optB86b-vdW on r2SCAN geometries predicts that Be migration by the vacancy mechanism in TiTaN2 [I41/amd] (an ordered alloy, on N's site, paired with a vacancy of N) (remark: not checked against measurements; activation energies built on it missed their lab check) has a migration energy along [010] of 2.54 eV, an upper-bound activation energy for migration in three dimensions of 2.97 eV and an E$_{saddle}$,max (solute hops) − E$_{min}$ (solute–vacancy pair) of 1.94 eV.
optB86b-vdW on r2SCAN geometries predicts that In diffusion via vacancies in RuAl [Pm-3m, no. 221] (on Al's site, paired with a vacancy of Al) (remark: not checked against measurements; a structure wasn't relaxed in its final electronic state; an upper bound; activation energies built on it missed their lab check) has a migration barrier in all three dimensions of 3.26 eV and an E$_{saddle}$,max (solute hops) − E$_{min}$ (solute–vacancy pair) of 3.18 eV.
r²SCAN gives Re migration by the vacancy mechanism in NbSi2 [P6222] (on Nb's site, paired with a vacancy of Nb) (remark: not checked against measurements; activation energies built on it missed their lab check) a migration energy along [001] of 5.35 eV, an upper-bound activation energy for migration in three dimensions of 5.51 eV and an E$_{saddle}$,max (solute hops) − E$_{min}$ (solute–vacancy pair) of 5.35 eV.
PBEsol predicts that Zn migration by the interstitial mechanism in zinc-blende AlAs [F-43m] (path: the lowest for long-range travel, charge 0) (remark: not checked against measurements) has a diffusion energy barrier of 0.99 eV.
r²SCAN gives diffusion of the pair of substitutional W and a vacancy on Rh sites in bulk CsCl-type RhAl (remark: not checked against measurements) an energy barrier for migration of 3.80 eV.
RPBE gives diffusion of the pair of substitutional Mg and a vacancy on Ni sites along the Σ5 (310)[001] symmetric tilt grain boundary in CsCl-type NiAl (remark: not checked against measurements; a path might leave an antisite behind; a lower path may exist) a migration energy along [1-30] of 3.92 eV, an excess migration barrier over bulk for the easiest direction of -0.48 eV and a migration barrier in the easiest direction minus the bulk's, plus the segregation energy of -2.43 eV.
r²SCAN gives Os diffusion via vacancies in Ta$_{2}$AlC [P6$_{3}$/mmc, no. 194] (on Al's site, paired with a vacancy of Al) (remark: not checked against measurements; activation energies built on it missed their lab check) a migration energy in the (001) plane of 1.24 eV and an E$_{saddle}$,max (solute hops) − E$_{min}$ (solute–vacancy pair) of 1.24 eV.
r²SCAN gives Os diffusion via vacancies in Nb [Im-3m, no. 229] (on Nb's site, paired with a vacancy of Nb) (remark: not checked against measurements) a migration barrier in all three dimensions of 2.13 eV, an E$_{saddle}$,max (solute hops) − E$_{min}$ (solute–vacancy pair) of 2.13 eV and an E$_{b}$(solute–vacancy), with E$_{b}$ > 0 for attraction of 0.24 eV.
PBEsol on r2SCAN geometries gives Mn hopping between interstitial positions in Zr [P6$_{3}$/mmc, no. 194] (remark: not checked against measurements; activation energies built on it missed their lab check) a migration energy along [001] of 0.32 eV and a migration barrier in all three dimensions of 0.32 eV.
RPBE on r2SCAN geometries predicts that Cr diffusion via vacancies in NbC [Fm-3m, no. 225] (on Nb's site, paired with a vacancy of Nb) (remark: not checked against measurements; the ideal crystal is unstable in this method; activation energies built on it missed their lab check) has a migration barrier in all three dimensions of 4.32 eV and an E$_{saddle}$,max (solute hops) − E$_{min}$ (solute–vacancy pair) of 2.90 eV.
PBEsol on r2SCAN geometries predicts that Bi migration by the vacancy mechanism in ZrN [Fm-3m] (on N's site, paired with a vacancy of N) (remark: not checked against measurements; activation energies built on it missed their lab check) has a migration barrier in all three dimensions of 3.09 eV and an E$_{saddle}$,max (solute hops) − E$_{min}$ (solute–vacancy pair) of 2.51 eV.
r²SCAN gives Pt migration by the interstitial mechanism in cubic Y2O3 [Ia-3] (path: the lowest for long-range travel, charge +2) (remark: not checked against measurements) a diffusion energy barrier of 1.44 eV.
PBEsol predicts that the S–vacancy pair moving on the O sublattice in ZnO (path: the lowest for long-range travel within one plane, charge +2) (remark: not checked against measurements) has a diffusion energy barrier of 1.38 eV.
r²SCAN predicts that Ga migration by the vacancy mechanism in TiC [Fm-3m] (on C's site, paired with a vacancy of C) (remark: not checked against measurements; activation energies built on it missed their lab check) has a migration barrier in all three dimensions of 2.68 eV and an E$_{saddle}$,max (solute hops) − E$_{min}$ (solute–vacancy pair) of 1.50 eV.
r²SCAN gives Mo diffusion via vacancies in V$_{2}$N [P-31m, no. 162] (on V's site, paired with a vacancy of V) (remark: not checked against measurements; a lower path may be missing; activation energies built on it missed their lab check) a migration energy in the (001) plane of 2.73 eV, an upper-bound activation energy for migration in three dimensions of 3.20 eV and an E$_{saddle}$,max (solute hops) − E$_{min}$ (solute–vacancy pair) of 2.58 eV.
r²SCAN gives Ti diffusion via vacancies in ZrB$_{2}$ [P6/mmm, no. 191] (on Zr's site, paired with a vacancy of Zr) (remark: not checked against measurements; activation energies built on it missed their lab check) a migration energy in the (001) plane of 5.81 eV, an upper-bound activation energy for migration in three dimensions of 8.24 eV and an E$_{saddle}$,max (solute hops) − E$_{min}$ (solute–vacancy pair) of 5.31 eV.
RPBE on r2SCAN geometries gives Nb diffusion via vacancies in W$_{2}$C [P-31m, no. 162] (on W's site, paired with a vacancy of W) (remark: not checked against measurements; activation energies built on it missed their lab check) a migration barrier in all three dimensions of 3.03 eV and an E$_{saddle}$,max (solute hops) − E$_{min}$ (solute–vacancy pair) of 2.93 eV.
PBEsol on r2SCAN geometries predicts that Re diffusion via vacancies in ZrSi$_{2}$ [Cmcm, no. 63] (on Zr's site, paired with a vacancy of Zr, axes c < a < b) (remark: not checked against measurements; an upper bound; activation energies built on it missed their lab check) has a migration energy along [100] of 4.26 eV, an in-plane (010) migration barrier, upper bound of 4.63 eV and an E$_{saddle}$,max (solute hops) − E$_{min}$ (solute–vacancy pair) of 3.70 eV.
PBEsol on r2SCAN geometries gives Ca diffusion via vacancies in TaC [Fm-3m, no. 225] (on Ta's site, paired with a vacancy of Ta) (remark: not checked against measurements; a saddle isn't fully relaxed; activation energies built on it missed their lab check) a migration barrier in all three dimensions of 5.74 eV and an E$_{saddle}$,max (solute hops) − E$_{min}$ (solute–vacancy pair) of 4.38 eV.
r²SCAN gives Zn migration by the vacancy mechanism in TaN [P-62m] (on Ta's site, paired with a vacancy of Ta) (remark: not checked against measurements; activation energies built on it missed their lab check) a migration energy in the (001) plane of 3.86 eV, an upper-bound activation energy for migration in three dimensions of 4.86 eV and an E$_{saddle}$,max (solute hops) − E$_{min}$ (solute–vacancy pair) of 3.86 eV.
RPBE on r2SCAN geometries predicts that Ge diffusion via vacancies in TiSi [Pnma, no. 62] (on Si's site, paired with a vacancy of Si, axes b < c < a) (remark: not checked against measurements; activation energies built on it missed their lab check) has a migration energy along [100] of 2.92 eV, an upper-bound activation energy for migration in three dimensions of 2.96 eV and an E$_{saddle}$,max (solute hops) − E$_{min}$ (solute–vacancy pair) of 2.51 eV.
RPBE on r2SCAN geometries predicts that Sn migration by the interstitial mechanism in TaB2 [P6/mmm] (remark: not checked against measurements) has a migration energy in the (001) plane of 2.03 eV, a dissolution energy of Sn at the rate-limiting saddle point (reference: bulk tin) of 14.99 eV, a relative energy of the true interstitial configuration, referenced to the most stable configuration with the atom on a host site of 1.19 eV and an E$_{m}$ for the direct interstitial mechanism, solute never residing on a host site of 3.75 eV.
RPBE on r2SCAN geometries predicts that In migration by the vacancy mechanism in HfN [Fm-3m] (on Hf's site, paired with a vacancy of Hf) (remark: not checked against measurements; activation energies built on it missed their lab check) has a migration barrier in all three dimensions of 4.23 eV and an E$_{saddle}$,max (solute hops) − E$_{min}$ (solute–vacancy pair) of 1.48 eV.
HSE06 predicts that C hopping between interstitial positions in zinc-blende BAs (path: the lowest for long-range travel, charge 0) (remark: a change of spin could lower the barrier; not checked against measurements) has a diffusion energy barrier of 1.08 eV, a ΔV$_{m}$ (> 0 if the migration barrier rises under compression) of 0.6 Å3, a rate of change of the diffusion barrier with equibiaxial tensile strain in the (001) plane, lowest value over orientations of -55 meV/%, a strain derivative of the migration barrier for biaxial strain in the (001) plane (tensile positive), maximum over orientations of 87 meV/%, a (∂E$_{m}$/∂ε)_min over orientations, uniaxial stress along [110], tension positive of -99 meV/% and a max. dE_m/dε over orientations (uniaxial stress ∥ [110], tensile ε > 0) of 63 meV/%.
r²SCAN gives diffusion of the pair of substitutional Al and a vacancy on Si sites in bulk C54 TiSi2 (remark: not checked against measurements) an energy barrier for migration of 0.77 eV.
HSE06 gives Pt migration by the interstitial mechanism in monoclinic ZrO2 [P21/c] (path: the lowest for long-range travel along one line, charge +2) (remark: not checked against measurements) a diffusion energy barrier of 3.91 eV.
RPBE on r2SCAN geometries gives Sb migration by the vacancy mechanism in Ti2CN [I41/amd] (an ordered alloy, on Ti's site, paired with a vacancy of Ti) (remark: not checked against measurements; activation energies built on it missed their lab check) a migration barrier in all three dimensions of 4.13 eV and an E$_{saddle}$,max (solute hops) − E$_{min}$ (solute–vacancy pair) of 2.50 eV.
optB86b-vdW on r2SCAN geometries gives In diffusion via vacancies in RuTi [Pm-3m, no. 221] (on Ti's site, paired with a vacancy of Ti) (remark: not checked against measurements; an upper bound; activation energies built on it missed their lab check) a migration barrier in all three dimensions of 2.52 eV and an E$_{saddle}$,max (solute hops) − E$_{min}$ (solute–vacancy pair) of 2.30 eV.
r²SCAN predicts that Pt migration by the vacancy mechanism in alpha-Ti [P63/mmc] (path: the lowest for long-range travel within one plane, on Ti's site, paired with a vacancy of Ti) has a diffusion energy barrier of 1.02 eV.
RPBE gives diffusion of the interstitial N along the coincidence interface of C54 TiSi2(001) with Ti-terminated TiN(111) (matched at 7:19 surface cells, rotated by 4.2°, TiN strained by -3.1% and -3.6%, with a the shortest axis and c the longest) (remark: the same calculation in r2SCAN missed its lab check; an idealized interface; the host has moments that may be an artifact; not relaxed in its magnetic state; the interface was relaxed in a higher electronic state) a migration energy along [110] of 1.73 eV, an in-plane diffusion barrier normal to [110] of 1.73 eV, an excess migration barrier over bulk for the easiest direction of 0.91 eV and a migration barrier in the easiest direction minus the bulk's, plus the segregation energy of -1.35 eV.
r²SCAN predicts that diffusion of the pair of substitutional Cu and a vacancy on Al sites in bulk L12 Al3Sc (remark: not checked against measurements) has an energy barrier for migration of 1.15 eV.
r²SCAN predicts that Fe diffusion via vacancies in Ni$_{2}$Al$_{3}$ [P-3m1, no. 164] (on Ni's site, paired with a vacancy of Ni) (remark: not checked against measurements; the whole cell distorts, so it may depend on the cell's size; activation energies built on it missed their lab check) has a migration energy in the (001) plane of 2.49 eV, an upper-bound activation energy for migration in three dimensions of 2.69 eV and an E$_{saddle}$,max (solute hops) − E$_{min}$ (solute–vacancy pair) of 2.42 eV.